Simulation summary

We ran DFT (r2SCAN) on a sheet of W2MoS6 and found that its average electron effective mass is 0.40 m₀.